Rh2ZrSn (space group I4/mmm), (111) surface
functional: DFT (r2SCAN)
work function: 4.07 eV

Er2Pt9Ga3 (space group C2/c)
functional: DFT (r2SCAN)
shear modulus: 47 GPa
Young's modulus: 131 GPa

Pd4Al3Ge (space group R3, No. 146)
functional: DFT (r2SCAN)
net moment: 0.00 μB per atom

FeCoB (211) (space group P4/mbm, No. 127)
functional: DFT (r2SCAN)
surface energy: 2.57 J/m²